Simulation summary

Calculations on monoclinic Al4SnO8 (C2/m) with rigid-ion Morse (force field) yield a lowest q = 0 optical phonon frequency ν_opt (minus sign if imaginary) of 153.5 cm⁻¹.
Calculations on hcp Pd (P63/mmc) with SevenNet-0 (machine-learned potential) yield a lowest q = 0 optical phonon frequency ν_opt (minus sign if imaginary) of 77.35 cm⁻¹.
With PBE, we obtain for orthorhombic Li2BaSi4 (Ima2) a lowest q = 0 optical phonon frequency ν_opt (minus sign if imaginary) of -47.94 cm⁻¹.
Calculations on LiSrZrNbO6 (F-43m) with PBEsol yield a lowest q = 0 optical phonon frequency ν_opt (minus sign if imaginary) of -207.9 cm⁻¹.